Computed values

Compound; Space group; Theory; Heat of formation [eV atom⁻¹]
tetragonal InMg2Rh4Ti; P4/mmm; SCAN+rVV10; -0.8
orthorhombic Cd3O5Sr2; Immm; r²SCAN; -1.8